{"formula": "rhombohedral Ni4MgO8", "sg": "R-3m", "case": "(11-26)-oriented surface", "xc": "r2SCAN+U", "surface energy [J/m2]": 1.46}
{"formula": "AgCu2AsTe4", "sg": "I-4", "case": "(110) surface", "xc": "r2SCAN+rVV10", "surface energy [J/m2]": 0.41}
{"formula": "tetragonal BiBeHf", "sg": "P4/nmm", "case": "(210)-oriented surface", "xc": "r2SCAN+rVV10", "surface energy [J/m2]": 0.22}
{"formula": "Mn3Sn2", "sg": "Pnma", "case": "(201) surface", "xc": "r2SCAN", "surface energy [J/m2]": 1.04}
{"formula": "monoclinic V3Ti2C4", "sg": "C2/m", "case": "(31-2)-oriented surface", "xc": "r2SCAN", "surface energy [J/m2]": 1.81}
{"formula": "double perovskite MgLa2GeO6", "case": "(10-14)-oriented surface", "xc": "r2SCAN", "surface energy [J/m2]": 1.22}
{"formula": "antifluorite Rb2Te", "sg": "Fm-3m", "case": "(331) surface", "xc": "r2SCAN", "surface energy [J/m2]": 0.19}
{"formula": "orthorhombic CoFe5", "sg": "Cmmm", "case": "(101)-oriented surface", "xc": "r2SCAN", "surface energy [J/m2]": 2.72}
{"formula": "triclinic SnNa4O4", "sg": "P-1", "case": "(101)-oriented surface", "xc": "r2SCAN", "surface energy [J/m2]": 0.60}
{"formula": "orthorhombic VRaS3", "sg": "Cmc21", "case": "(110)-oriented surface", "xc": "r2SCAN", "surface energy [J/m2]": 0.35}
{"formula": "Bi8Se9", "sg": "R-3m", "case": "(01-15) surface", "xc": "r2SCAN+rVV10", "remark": "perhaps lowered by a distortion", "surface energy [J/m2]": 0.48}
{"formula": "triclinic P4O7S", "sg": "P-1", "case": "(01-2)-oriented surface", "xc": "r2SCAN+rVV10", "surface energy [J/m2]": 0.15}